- YRhC$_2$ in No. 38: OFR2 calculated band gap 0.00 eV
- TiCuZnAl in No. 47: LDA volume 13.4 Å³ per atom